r2SCAN+rVV10 run on La₃CTe₂ in C2/c finished: nearest-neighbour La–C distance = 2.49 Å, nearest-neighbour La–Te distance = 3.20 Å
r2SCAN run on MgPtAl₃ in P2₁/m finished: nearest-neighbour Pt–Al distance = 2.49 Å, nearest-neighbour Mg–Pt distance = 2.78 Å
r2SCAN+U run on CsNaPuF₆ in P-31c finished: nearest-neighbour Pu–F distance = 2.16 Å, nearest-neighbour Na–F distance = 2.31 Å, nearest-neighbour Cs–F distance = 3.02 Å
r2SCAN run on Pd14GaAl in P4/mmm finished: nearest-neighbour Pd–Al distance = 2.69 Å, nearest-neighbour Pd–Ga distance = 2.70 Å, Pd–Pd nearest-neighbor distance = 2.70 Å
r2SCAN+rVV10 run on C12H12Cl4Cu2N6 in C2/c finished: nearest-neighbour N–H distance = 1.02 Å, nearest-neighbour C–H distance = 1.08 Å, nearest-neighbour C–N distance = 1.32 Å, nearest-neighbour Cu–N distance = 1.99 Å, nearest-neighbour Cu–Cl distance = 2.25 Å, nearest-neighbour H–Cl distance = 2.26 Å
r2SCAN run on Sc4SnSe3 in I4/mmm finished: nearest-neighbour Sc–Se distance = 2.76 Å, nearest-neighbour Sc–Sn distance = 2.79 Å
r2SCAN run on Ho(OH)S in P2₁/m finished: nearest-neighbour O–H distance = 0.97 Å, nearest-neighbour Ho–O distance = 2.32 Å, nearest-neighbour H–S distance = 2.70 Å
r2SCAN+rVV10 run on GaAlSb2 in R3m finished: nearest-neighbour Ga–Sb distance = 2.65 Å, nearest-neighbour Al–Sb distance = 2.66 Å